DFT results

Calculations on tetragonal magnesium zirconium palladium antimonide (MgZrPd2Sb2) (space group I-42d) (at a temperature of 600 K) with r²SCAN yield a cubic forces at classical thermal displacements percent of harmonic of 23, a four phonon percent of heat carrying phonons scattering of 8 and a tunnelling percent of conductivity of 6.
Calculations on tetragonal selenium(IV) oxide (SeO2) (space group P4_12_12) with r²SCAN (remark: has imaginary modes) yield an electronic permittivity of 4.57, a refractive index of 2.14, a birefringence of 0.114, a reflectance below the gap of 0.131, an electronic polarisability of 5.72 Å³ per formula unit and a highest polar longitudinal frequency of 870 cm-1. In the lab, SeO2 (P42/mbc) shows a refractive index of 1.76 (at 589 nm) and a size of the birefringence of 0.03 (at 589 nm).
With r²SCAN + SOC, we obtain for electron carriers in monoclinic ordered CuGaSe0.5S1.5 (space group C2) a highest power factor over relaxation time (300 K) of 1.5 ×10¹⁰ W/(m K² s), a highest power factor over relaxation time (600 K) of 4.1 ×10¹⁰ W/(m K² s) and a highest power factor over relaxation time (900 K) of 7.7 ×10¹⁰ W/(m K² s).
Calculations on hole carriers in PbCl2-type calcium fluoride with r²SCAN + SOC (remark: The holes are so heavy that they may hop rather than move in bands, which the calculation assumes) yield a highest power factor over relaxation time (300 K) of 20 ×10¹⁰ W/(m K² s), a highest power factor over relaxation time (600 K) of 28 ×10¹⁰ W/(m K² s) and a highest power factor over relaxation time (900 K) of 28 ×10¹⁰ W/(m K² s).